We ran LDA on sphalerite (zinc sulphide) (+3% biaxial strain in the (001) plane, other dimensions held) and found that its calculated electronic band gap is 1.79 eV. In the lab, unstrained ZnS (cubic, F-43m) shows a band gap of 3.8 eV (single crystal).